{"compound": "BaCoO3", "space_group": "Cmcm, #63", "method": "HSEsol", "computed energy band gap [eV]": 2.3}
{"compound": "Au2Ag3", "space_group": "C2/m, #12", "method": "WC", "computed energy band gap [eV]": 0.0}
{"compound": "Co4Al5Si", "space_group": "C2/m, #12", "method": "DFT-HSE06", "computed energy band gap [eV]": 0.0}
{"compound": "V3B2", "space_group": "P4/mbm, #127", "experiment": "band gap = 0 eV (metallic, no gap)", "method": "DFT-r2SCAN", "computed energy band gap [eV]": 0.0}